formula, symmetry, expt., method, E_coh [eV atom⁻¹]
Pd2Al, Pnma, -, r2SCAN+rVV10, 5.04
fcc metallic rhodium, -, "cohesive energy 133 kcal/mol (300 K, heat of atomization)", r²SCAN, 5.42
MnP-type cobalt monophosphide, -, -, r²SCAN, 4.55
molybdenum oxide dichloride, "C2/m, No. 12", -, r2SCAN+rVV10, 4.44
Co2SiO4, Pnma, -, r2SCAN+rVV10, 5.70
Pb2V3O18Se5, "Pnma, No. 62", -, r²SCAN, 4.48
magnesium thioindate, "Imma, No. 74", -, r2SCAN+rVV10, 3.83
half-Heusler BiPdGd, -, -, r²SCAN, 4.49